DFT results

amorphous In-Ga-Zn oxide (In:Ga:Zn = 1:3:2), Ga atom (bonded to 4 O; 3.75 Å from the defect) at interstitial H (charge -1; as a hydroxyl; nearest metals Zn at 2.4 Å, In at 2.7 Å, In at 2.8 Å, Ga at 2.8 Å and Ga at 3.0 Å)
functional: LAK on r²SCAN geometries
remark: such values missed their lab check; a learned potential made the glass; it may ionize in a larger cell; metals trap two of the electrons, and in HSE06 such forms are almost never as stable as charge +1
quadrupole coupling C_Q of ⁷¹Ga: 20.3 MHz

defect complex V_O + 2 H near the heterointerface of an amorphous Al2O3 film on amorphous InGaZnO4, 1.2 Å into the amorphous Al2O3 from interface 1
functional: r2SCAN meta-GGA
remark: one site in one model; includes a wider rearrangement of the stack; a lower structure may be missing; the passivant doesn't stay bonded at the defect; its depth differs with its charge; not checked against measurements
binding energy (positive if bound) relative to 2 free H atoms (charge +2 before and after): 4.62 eV

gaseous PGMEA, name: 1-methoxy-2-propyl acetate
functional: ωB97X-D3(BJ)
least positive Hirshfeld charge on one CH3 group: 0.03 e
most positive Hirshfeld charge on one CH3 group: 0.11 e
least positive Hirshfeld charge on one O atom: -0.28 e
most positive Hirshfeld charge on one O atom: -0.12 e
Hirshfeld charge on the CH2 group: 0.08 e
Hirshfeld charge on the CH group: 0.09 e

amorphous Al2O3 with 7.2×10¹⁴ OH/cm², WCl5 adsorbed on a full inhibitor layer of acetylacetone (enol) (bound by Hacac + OH* → C5H7O2* + H2O; 3.6 per nm²), 1.11 nm² cell
functional: HSE06-D3(BJ)//r²SCAN+rVV10
remark: not checked against measurements; one patch of a glass that a learned potential made; the slab has a lower form
molecular adsorption energy (negative if bound): -0.74 eV